DFT results

formula, symmetry, system, functional, remark, ionization energy [eV]
rhombohedral Ca₄MgSe₅(10-14) surface, R-3m, "terminated by Se (out of CaSe) over Ca (out of CaSe), Se (out of CaSe), Ca (out of CaSe) and MgSe, from the bulk band edges", r²SCAN+rVV10, -, 5.9
tetragonal Sr₃CaMn₂O₈(001) surface, P4mm, "terminated by O over Sr, MnO₂ and Ca, from the bulk band edges", r²SCAN+U, -, 3.9
cubic Ca₃PI₃(310) surface, I4₁32, "terminated by half a plane of I over Ca, from the bulk band edges", r²SCAN+rVV10, -, 5.2
AgAlSeS, I212121, "(011) surface, ending in S over Al, from the bulk band edges", HSE06, -, 6.7
tetragonal MgInGaTe₄(001) surface, I-4, "terminated by half a plane of In over 2 Te, from the bulk band edges", r²SCAN+rVV10, -, 5.3
orthorhombic Ba₄TeSe₂S(013) surface, Imma, "terminated by half a plane of Ba over Se₃S, from the bulk band edges", r²SCAN+rVV10, -, 3.8
monoclinic Ag₃FeV₂O₈(11-4) surface, C2/c, "terminated by O over O and O, from the bulk band edges", r²SCAN+U, -, 6.9
tetragonal MgCd₄Te₅(100) surface, I-4m2, "terminated by MgCd₄Te₅ over MgCd₄Te₅, from the bulk band edges", HSE06, -, 5.8
orthorhombic BaH₂TeO₂F₄(100) surface, Pmn2₁, "terminated by H over OF, from the bulk band edges", r²SCAN, -, 7.2
rhombohedral CaZn₃(CO₃)₄(11-23) surface, R32, "terminated by O over 2 O, O and Ca, from the bulk band edges", HSE06, -, 7.7
trigonal TiP₂O₆F₂(0001) surface, P-3m1, "terminated by F over P, from the bulk band edges", HSE06, -, 9.1
monoclinic KNdGeS₄(10-1) surface, P2₁, "terminated by Nd over S, from the bulk band edges", r²SCAN+rVV10, 4f levels left out, 5.4